| crystal | case | method | vacuum work function [eV] |
|---|---|---|---|
| ThCr2Si2-type BaPd₂As₂(100) surface | 6.7-Å-thick slab | GGA-PBEsol | 3.72 |